Formula & Case & Functional & Remark & Lowest F hopping barrier, q = -1 [eV] \\
\hline
F interstitial in an amorphous In-Ga mixed oxide (In:Ga = 2:1 by moles of metal) & mean over 4 sites with 1 In + 1 Ga around the defect's anion & HSE06 hybrid DFT & a learned potential made the glass; not checked against measurements; a lower hop is often missed; one hop doesn't show how mobile it is & 0.39 \\
F at an interstitial site in low-density amorphous InGaZnO4, ρ = 5.24 g cm⁻³ & averaged over sites & HISS & a learned potential made the glass; not checked against measurements; a lower hop is often missed; one hop doesn't show how mobile it is & 1.00 \\